First-principles data

Formula, Space group, System, Functional, Workfunction [eV]
NiPt, -, "(110) surface slab, around 8 Å thick, {100} surface in the parent cubic setting, substitutional Cu on the outermost Pt sites", PBEsol, 4.80
PtNiAl₂(100) surface, "Pmn2₁, no. 31", 4.1 Å thick film, r2SCAN, 4.80
TiVO₄(010) surface, "Cmmm, no. 65", 9.9 Å thick film, PBE, 5.34
ScZn₃(0001) surface, "P6₃/mmc, no. 194", 8.8 Å thick film, AM05, 3.47
Ni₂CuZn(110) surface, "Fm-3m, no. 225", 4.0 Å thick film, PBE, 4.71
CrB-type VB(001) surface, -, 7.4 Å thick film, r2SCAN, 3.98
B27 TiSi(001) surface, -, 10.0 Å thick film, BLYP, 3.75
HfZrTiSe₆, -, "Ta(Ti) center in a sheet, 1-in-4 replacement", PBEsol, 5.19